Calculated properties

## Si(111):H with one H per top Si, etch step Cl2(g) → Cl (on a further Si) + Cl (on a further Si), with the surface's Si-Si and Si-Si parted, and Si-H formed (the first reaction of Cl2 near the Si-Si back bond of (*Si)2SiCl2; once the site has reacted with 1 HCl), periodic surface cell, 1.15 nm² in area
RPBE//r²SCAN+rVV10 results
remark: not checked against measurements
reactant adsorption energy before reaction (negative means binding): 0.21 eV
reaction energy relative to the separated reactants: -0.25 eV

## strained Si0.25Ge0.75(001)-(2×1):H, lattice-matched in plane to Si (−3.0%), with the reaction site excluded from the H coverage, reaction B2H6(g) → BH3* + BH3(g) (dissociative adsorption) at the two atoms of one dimer (bare Si and bare Si), slab model with a 2.36 nm² lateral cell
HSE06-D3(BJ)//r²SCAN+rVV10 results
remark: not checked against measurements; one random arrangement of the alloy
reactant adsorption energy (negative if bound): -0.39 eV
overall reaction energy, from separated reactants to separated products: -0.01 eV

## H-covered (0001) surface of the 4H polytype of SiC, with bilayer steps, reaction AlCH3(g) + H* → AlH(CH3)* (insertion in a surface bond) at a surface C atom at a step's edge, slab model with a 2.62 nm² lateral cell
ωB97M-V//r²SCAN+rVV10 results
remark: not checked against measurements
reactant adsorption energy (negative if bound): -0.28 eV
reaction energy from separated reactants to product: -1.27 eV

## amorphous InGaZnO4 with no terminating surface groups, reaction ZrCl4 → ZrCl3* + Cl* (dissociative adsorption), simulation box cross-sectional area: 1.16 nm2
RPBE//r²SCAN+rVV10 results
remark: not checked against measurements; one patch of a glass that a learned potential made
E_ads before reaction (negative = bound): -1.52 eV
reaction energy ΔE (separated reactants → product): -1.11 eV
reaction energy from separated reactants to product at the most stable site found: -2.05 eV

## diamond(100)-(2×1), with one H on each dimer atom, etch step (*C)2(*CH)CH + HF(g) → (*C)(*CH)CHF + *CH (HF breaking the C-C back bond), simulation box with 1.01 nm² in-plane area
HSE06-D3(BJ)//r²SCAN+rVV10 with a CCSD(T) cluster correction results
remark: not checked against measurements
E_ads of the reactant (negative if bound): -0.08 eV
product energy relative to the separated reactants: 3.51 eV

## Ge(110):H with one H per top Ge, etch step Cl2(g) → Cl (on a further Ge) + Cl (on the site's own Ge and its neighbour Ge), with the surface's Ge-Ge and Ge-Ge parted (the first reaction of Cl2 near the Ge-Ge back bond of (*Ge)(*GeH)2GeCl), periodic surface cell, 1.36 nm² in area
HSE06-D3(BJ)//r²SCAN+rVV10 results
remark: not checked against measurements
reactant adsorption energy before reaction (negative means binding): -0.27 eV
reaction energy relative to the separated reactants: -0.69 eV

## clean GaP(001)-2×4 mixed-dimer model, reaction H2O(g) → OH* + H* (dissociative adsorption; OH goes to the Ga atom and H to the P atom) at the two atoms of one dimer (bare Ga and bare P), simulation box cross-sectional area: 2.36 nm2
RPBE//r²SCAN+rVV10 results
remark: not checked against measurements
E_ads before reaction (negative = bound): -0.20 eV
reaction energy ΔE (separated reactants → product): -0.40 eV

## hydroxylated α-Al2O3(0001) surface with 5.1 nm⁻² terminal and 5.1 nm⁻² bridging OH, reaction O-H* + ZnEt2 → O-ZnEt* + C2H6 (first ligand exchange), simulation box cross-sectional area: 1.37 nm2
HSE06-D3(BJ)//r²SCAN+rVV10 results
remark: not checked against measurements
E_ads before reaction (negative = bound): -0.75 eV
energy of the separated products relative to the separated reactants: -1.86 eV
reaction energy ΔE at the best site sampled, with reactants and products at infinite separation: -2.04 eV
energy change on going from infinitely separated reactants to surface-bound products, before any desorb: -2.20 eV
E_des of the gas-phase product: 0.34 eV

## fluorinated bixbyite In2O3(111), with 3.4 F per nm², ligand transfer F* + Hacac → acac* + HF, which hands acac to a top In atom (originally bonded to 3 O and 3 F), 1.78 nm² cell
rev-vdW-DF2//r²SCAN+rVV10 results
remark: not checked against measurements; the reagent may bind far more strongly at the surface's O
reactant adsorption energy before reaction (negative means binding): -0.69 eV

## hydroxylated m-ZrO2(-111) surface with 4.5 nm⁻² of bridging OH, reaction O-H* + Ta(NMe2)5 → O-Ta(NMe2)4* + HNMe2 (first ligand exchange), simulation box cross-sectional area: 1.33 nm2
RPBE//r²SCAN+rVV10 results
remark: not checked against measurements; includes a rearrangement of the surface
E_ads before reaction (negative = bound): 0.82 eV

## low-cristobalite SiO2(101) carrying 4.9 single (Q³) SiOH groups per 100 Å², reaction O-GeCl3* + NH3 → O-GeCl2(NH2)* + HCl (co-reactant's ligand exchange; following O-H* + GeCl4 → O-GeCl3* + HCl; the grafted Ge is bonded to one O of the surface), simulation box cross-sectional area: 1.63 nm2
HSE06-D3(BJ)//r²SCAN+rVV10 with a CCSD(T) cluster correction results
remark: not checked against measurements
E_ads before reaction (negative = bound): -0.72 eV
energy of the separated products relative to the separated reactants: 0.16 eV
energy change on going from infinitely separated reactants to surface-bound products, before any desorb: -0.25 eV
E_des of the gas-phase product: 0.40 eV

## hydroxylated HfO2(-111) of the monoclinic phase, with 2.3 terminal and 2.3 bridging OH groups per nm², reaction O-BCl2* + H2O → O-BCl(OH)* + HCl (co-reactant's ligand exchange; following O-H* + BCl3 → O-BCl2* + HCl; the grafted B is bonded to two O of the surface), simulation box cross-sectional area: 1.31 nm2
HSE06-D3(BJ)//r²SCAN+rVV10 results
remark: not checked against measurements; the reference surface relaxed to a lower form
E_ads before reaction (negative = bound): -1.21 eV
reaction energy ΔE at the best site sampled, with reactants and products at infinite separation: -0.18 eV

## (01-12) surface of α-AlF3 at its hexacoordinate site, ligand transfer F* + TiCl4 → Cl* + TiFCl3, which hands Cl to a top Al atom (originally bonded to 6 F; already with 2 Cl in place of as many F), periodic surface cell, 1.92 nm² in area
r²SCAN+rVV10 results
remark: not checked against measurements
reactant adsorption energy before reaction (negative means binding): -1.61 eV

## β-Si3N4 (0001) surface with NH2 and NH densities of 6.0 and 6.0 nm⁻², respectively, reaction N-SiH(NMe2)2* + NH2 → N-SiH(NH2)(NMe2)* + NMe2 (ligand's substitution by a radical; following N-H* + SiH(NMe2)3 → N-SiH(NMe2)2* + HNMe2; the grafted Si is bonded to one NH of the surface), slab model with a 1.50 nm² lateral cell
HSE06-D3(BJ)//r²SCAN+rVV10 with a ωB97M-V cluster correction results
remark: not checked against measurements; an electron probably moves on adsorption; the surface has already gained unpaired spins
reactant adsorption energy (negative if bound): -0.31 eV

## otherwise adsorbate-free AlN(10-10) surface, reaction Al(CH3)3(g) + NH2* → NH(Al(CH3)2)* + CH4(g) (exchange with a surface group; the two bonds swap partners) at a surface Al atom, H on an adjacent N, 1.23 nm² surface cell
rev-vdW-DF2//r²SCAN+rVV10 results
remark: not checked against measurements
reactant adsorption energy (negative if bound): -2.10 eV
overall reaction energy, from separated reactants to separated products: -2.42 eV
reaction energy excluding product desorption (separated reactants to adsorbed products): -2.68 eV
desorption energy of the gas-phase product: 0.26 eV

## uncovered GaN (10-10) crystal face, etch step SF6(g) → F (on 1 Ga) + SF5 (on 1 N) (SF6 breaking its S-F bond), simulation box with 0.99 nm² in-plane area
HSE06-D3(BJ)//r²SCAN+rVV10 results
remark: not checked against measurements
E_ads of the reactant (negative if bound): -0.31 eV
product energy relative to the separated reactants: -2.19 eV

## bare rutile TiO2(110), ligand transfer O* + SF4 → O-SF3* + F*, which hands F to a top Ti atom (originally bonded to 5 O), 1.15 nm² cell
HSE06-D3(BJ)//r²SCAN+rVV10 results
remark: not checked against measurements; sensitive to the slab's thickness
reactant adsorption energy before reaction (negative means binding): -0.77 eV
reaction energy relative to the separated reactants: -1.53 eV

## bare WC(0001), ending in W, etch step CF4(g) → CF3 (on 3 W) + F (on 1 W) (CF4 breaking its C-F bond), 0.88 nm² cell
RPBE//r²SCAN+rVV10 results
remark: not checked against measurements
reactant adsorption energy before reaction (negative means binding): 0.17 eV
reaction energy relative to the separated reactants: -0.29 eV
net energy change ΔE from infinitely separated reactants to the lowest-energy product structure found for the same dissociation (whether or not bonded as in the equation): -0.45 eV

## ZrF4 (β polymorph), (100) surface, ligand transfer F* + SiCl3(CH3) → Cl* + SiFCl2(CH3), which hands Cl to a top Zr atom (originally bonded to 6 F), periodic surface cell, 1.54 nm² in area
rev-vdW-DF2//r²SCAN+rVV10 results
remark: not checked against measurements
reactant adsorption energy before reaction (negative means binding): -0.49 eV
net reaction energy including product desorption, relative to the separated reactants: -0.19 eV
E(adsorbed products) − E(separated reactants): -0.48 eV
desorption energy of the volatile product: 0.29 eV

## InF3(01-12) slab, ligand transfer F* + AlCl(CH3)2 → Cl* + AlF(CH3)2, which hands Cl to a top In atom (originally bonded to 6 F; already with 2 Cl in place of as many F), periodic surface cell, 1.17 nm² in area
r²SCAN+rVV10 results
remark: not checked against measurements
reactant adsorption energy before reaction (negative means binding): -2.38 eV

## Si0.5Ge0.5(100)-(2×1), with one F on each dimer atom, etch step (*GeF)(*Si)2SiF + HF(g) → (*Si)2SiF2 + *GeHF (HF breaking the Si-Ge dimer bond), at the Si that starts bonded to F at 1.60, Si at 2.35, Si at 2.36 and Ge at 2.47 Å, whose 2.47 Å bond breaks, 1.22 nm² cell
r²SCAN+rVV10 results
remark: not checked against measurements; one random arrangement of the alloy
E_ads of the reactant (negative if bound): -0.59 eV

## clean GaAs (110) facet, reaction AsH3(g) → AsH2* + H* (dissociative adsorption; AsH2 goes to the Ga atom and H to the N atom) at two bonded surface atoms (bare Ga and bare N), slab model with a 1.35 nm² lateral cell
RPBE//r²SCAN+rVV10 results
remark: not checked against measurements
reactant adsorption energy (negative if bound): -0.08 eV
reaction energy from separated reactants to product: -1.20 eV

## amorphous Si2N2O with surface concentrations [NH2] = 1.7 nm⁻², [OH] = 3.4 nm⁻² and [NH] = 3.4 nm⁻², etch step (*NH)2(*O)SiF + H2O(g) → (*NH)2SiF(OH) + *OH (H2O breaking the Si-O back bond), Si site with initial bond lengths Si–F 1.59 Å, Si–O 1.64 Å, Si–N 1.69 and 1.71 Å, 1.64 Å bond cleaved, 1.18 nm² cell
r²SCAN+rVV10 results
remark: not checked against measurements; one patch of a glass that a learned potential made; one site of one small amorphous model; the surface is metastable, as it has a lower form
E_ads of the reactant (negative if bound): -0.59 eV

## H-covered InN(0001), reaction InCH3(g) + H* → InH(CH3)* (insertion in a surface bond) at a surface In atom, H on three top atoms in four, 1.30 nm² cell
ωB97M-V//r²SCAN+rVV10 results
remark: not checked against measurements
reactant adsorption energy (negative if bound): -2.21 eV